DFT results

Crystal	Symmetry	Theory	Result
Ca<sub>2</sub>C	P4/mmm, tetragonal	r²SCAN	λ⟨ω²⟩ (r2SCAN) 305 meV²; logarithmic average phonon frequency ω<sub>log</sub> in r2SCAN 19.4 meV; μ₀H_c(0 K) 0 mT
Zn<sub>2</sub>ScGe	P4/mmm, tetragonal	r²SCAN	λ⟨ω²⟩ (r2SCAN) 114 meV²; logarithmic average phonon frequency ω<sub>log</sub> in r2SCAN 16.1 meV
Y<sub>2</sub>SiS	I4<sub>1</sub>/amd, tetragonal	r²SCAN	λ⟨ω²⟩ (r2SCAN) 104 meV²; logarithmic average phonon frequency ω<sub>log</sub> 25.2 meV
fcc YH<sub>2</sub>	-	r²SCAN	λ⟨ω²⟩ (r2SCAN) 1249 meV²; logarithmic average phonon frequency ω<sub>log</sub> in r2SCAN 29.6 meV